Simulation summary

## ordered Cs0.5Li0.5TaO3 (Fm-3m, No. 225)
GGA-PBEsol results
lowest optical-branch frequency at the BZ center (negative for an imaginary mode): -210.2 cm^-1
average electronic part of the relative permittivity: 5.865